DFT results

We ran DFT (r2SCAN) on LaScAu$_{2}$ (P4/mmm, No. 123) and found that its electrons per atom (filled shells, La 5d) is 2.4, its band centre from the Fermi level (filled shells, La 5d) is -2.00 eV, its electrons per atom (filled shells, La 4f) is 0.2, its band centre from the Fermi level (filled shells, La 4f) is -1.70 eV, its electrons per atom (filled shells, Sc 3d) is 1.8 and its band centre from the Fermi level (filled shells, Sc 3d) is -2.50 eV.
When Cs$_{4}$Np$_{3}$VS$_{8}$ (R-3m, No. 166) is calculated with r2SCAN+rVV10, the sizes of spin moments (with spin-orbit coupling, Np) is 3.30 μB, the sizes of spin moments (with spin-orbit coupling, V) is 2.48 μB and the net spin moment (with spin-orbit coupling) is 13.60 μB per formula unit.